NiCoRuAl3 [P4mm]; GGA-PBE; formation enthalpy -0.63 eV/atom